Simulation summary

Task: estimate the PBE result for wurtzite silicon carbide (input structure: wurtzite (B4)).
Answer: ΔE (vs. R3m phase) 3.25 meV/atom